Computed values

We ran HISS on the (110) surface of Rb2PdF3Cl (Amm2) (5.3 Å film) and found that its theoretical minimum direct band gap is 4.787 eV.
We ran HSE12s on the (10-10) surface of ScAg2InO4 (P-3m1) (8.4 Å film) and found that its theoretical minimum direct band gap is 2.940 eV.
We ran r²SCAN-L on HgZn2Te3 (Cc, monoclinic) and found that its theoretical minimum direct band gap is 0.761 eV.
We ran DFT-HSE06 on a 2D sheet of ordered MoSe1.6Te0.4 (Cm, monoclinic) (number of layers: 2) and found that its theoretical minimum direct band gap is 1.800 eV.